compound & symmetry & case & experiment & functional & remark & result \\
\hline
PdHg$_{2}$ & P4/mmm & - & - & r2SCAN+rVV10 & - & volume 21.7 Å³/atom \\
FeScAlCrTe$_{6}$ & P2$_{1}$/m & - & - & r2SCAN+rVV10 & - & volume 30.1 Å³/atom \\
Zr$_{2}$MoReN$_{4}$ & Pmn2$_{1}$ & - & - & r²SCAN & - & bulk modulus 292 GPa \\
Y$_{2}$Cu$_{3}$ & Cmce & - & - & r²SCAN & - & density 6.48 g/cm³; energy above competing phases 51 meV/atom; cohesive energy 4.18 eV/atom; states at Fermi level 0.72 per eV per atom \\
PbMgO(CO$_{3}$) & Pnma & - & - & HSE & - & magnetic moment 0.00 μB/atom \\
Nb$_{2}$Mn$_{4}$Si$_{5}$ & Ibam & double counting: fixed, kelvin: 600 & - & PBEsol+DMFT at 600 K with a fixed double counting & - & magnetic ions' share of the states at the poorer edge of the gap by DMFT, taken as 0 if there is no gap or a wide band sets it 0.00 % \\
NiCr$_{2}$ZrO$_{6}$ & R3 & - & - & r2SCAN+U & - & density 5.52 g/cm³; energy above competing phases 73 meV/atom \\
AgCu$_{2}$AsS$_{4}$ & I-4 & - & - & r²SCAN & - & shear modulus 25 GPa; Young's modulus 68 GPa \\
mackinawite (FeS) & P4/nmm & - & density 4.3 g/cm³ (mackinawite, natural mineral, minor Ni, calculated from X-ray cell); FeS (NiAs type, P63/mmc): cohesive energy 4.14 eV per atom & r2SCAN+rVV10 & - & density 3.97 g/cm³; cohesive energy 4.53 eV/atom \\
MgF$_{2}$ & Pbcn & - & MgF2 (sellaite, P42/mnm): density 3.18 g/cm³ & r2SCAN+U & - & density 3.22 g/cm³ \\
CoSi(100) slab & P2$_{1}$/c & no spin & CoSi (P213): work function 4.87 eV (polycrystal) & r²SCAN & - & work function 5.04 eV \\
NaLa$_{2}$Sb$_{3}$O$_{11}$ & Pn-3 & - & - & r²SCAN & - & magnetic moment 0.00 μB/atom \\
Fe6Zn & R-3m & - & - & r²SCAN & - & magnetic moment 2.28 μB/atom \\
Fe$_{2}$UO$_{6}$ & P-31m & - & - & r²SCAN & - & bulk modulus 201 GPa \\
ScZr$_{3}$Fe$_{3}$RuSn$_{4}$ & Pm & - & - & r²SCAN & - & calculated band gap 0.00 eV \\
Si$_{2}$N$_{3}$H & P6$_{3}$/m & - & - & HSE & - & calculated band gap 3.67 eV \\
Mg2CrBi & Cmcm & - & - & r2SCAN+rVV10 & - & density 5.98 g/cm³; energy above competing phases 73 meV/atom; cohesive energy 2.60 eV/atom; states at Fermi level 0.23 per eV per atom \\
ErY$_{3}$Cu$_{4}$Ge$_{4}$ & P6$_{3}$mc & - & - & r²SCAN & 4f moments left out & magnetic moment 0.00 μB/atom \\
NiCoMnMo$_{4}$B$_{7}$N$_{7}$S$_{8}$Cl$_{6}$ & P3 & - & - & HSE & - & calculated band gap 1.51 eV \\
Sc$_{2}$MoN & P4/nmm & - & - & r²SCAN & - & formation energy -1.08 eV/atom \\
SnIr2O7 & C2221 & - & - & r2SCAN+rVV10 & the magnetic order is undecided & largest atomic moment 0.36 μB; magnetisation 0.07 T; size of the spin polarisation at Fermi level 15 %; lead of parallel spins over the best other order -7 meV per magnetic atom \\
V6ZnSn & Pm-3 & - & - & r²SCAN & - & density 6.81 g/cm³; energy above competing phases 40 meV/atom; cohesive energy 4.15 eV/atom; states at Fermi level 0.56 per eV per atom \\
GaRuNbO$_{6}$ & P2/c & - & - & r²SCAN & - & formation energy -2.08 eV/atom \\
Ca$_{2}$Bi$_{2}$(PO$_{4}$)$_{3}$Cl & Cm & - & - & r²SCAN & - & volume 15.3 Å³/atom \\